Formula; Symmetry; System; Functional; Remark; Result
Ba3SiCl2 (100) surface; Immm, No. 71; 9.4 Å thick; GGA-PBEsol; -; EA 1.29 eV
Pd2AuSn4 (0001) surface; R-3m, No. 166; 9.2 Å thick; PET-OMAD-S (machine-learned potential); -; surface energy 0.86 J/m2
LaY3Ag2; P4/mmm, No. 123; -; GGA-PBEsol; -; "lattice constant a 3.582 Å; length of lattice vector c 12.28 Å; density 6.548 g cm⁻³; average nearest-neighbour interatomic distance 3.173 Å; mean nearest-neighbour (NN) distance of silver for a coordination number of 8 3.099 Å"
In2Au2Sn; P-3m1; -; r²SCAN; -; average volume per atom 23.8 Å^3/atom
PbZrO3; Imma, No. 74; neutral oxygen interstitial, 30-atom supercell, referenced to the pure elements; MACE-MPA-0 (machine-learned potential); -; E_f 1.90 eV
Ba3NiN2O; P4/mmm, No. 123; -; r2SCAN+rVV10; -; maximum site-projected spin moment 1.075 Bohr magnetons
GeP; -; substitutional silicon impurity at the phosphorus site in a sheet, 1 of 18 replaced; r²SCAN; doubtful; EA 5.10 eV
Mg5SbZn3S9; P1, No. 1; distant dopant pair; r²SCAN; doubtful: the cell, or its vacuum, may be too small for this result; pair interaction energy (negative = attractive) -0.039 eV
CoCu2Al4; R-3m; (11-20) surface, 4.1 Å film; r²SCAN; -; surface energy 1.45 J/m2
SnSi11; P31m; neutral Si interstitial, 36-atom cell, Sn-rich; r²SCAN; doubtful; E_f 3.47 eV
alpha-Cr; -; substitutional rhenium impurity, 1 of 32 replaced; r2SCAN+rVV10; doubtful; "average DOS within approximately ±0.4 eV of the Fermi level 0.237 states/eV per atom; degree of spin polarisation around EF 12.13 %; net spin magnetic moment per cell 0.324 Bohr magnetons; maximum site-projected spin moment 2.487 Bohr magnetons"
V2W2CN3; Fmm2, No. 42; substitutional oxygen impurity at the nitrogen site (next to 4 V and 2 W), 1 of 9 replaced; r²SCAN; -; "lattice constant a 5.507 Å; cell parameter along the b axis 5.656 Å; length of lattice vector c 9.741 Å; average distance from the impurity site to the 6 nearest atoms 2.157 Å; change in cell volume per atom 0.350 %"
Y2Pd5Ag; I4/mmm, No. 139; -; MS-PBEl; -; average DOS within approximately ±0.4 eV of the Fermi level 0.194 states/eV per atom
TiMn2Al; Fm-3m; neutral Mn-on-Ti antisite, 32-atom cell, from the pure elements; N12; doubtful: it includes the strain energy of another functional's geometry; E_f 1.25 eV
HfPtAl; P-62m; Co substituting for Pt (next to 3 Al and 6 Hf), 1 in 9; LDA; -; average DOS within approximately ±0.4 eV of the Fermi level 0.377 states/eV per atom
TiMnIrSn (110) surface; F-43m, No. 216; 6.5 Å thick; GGA-PBEsol; -; maximum site-projected spin moment 3.642 Bohr magnetons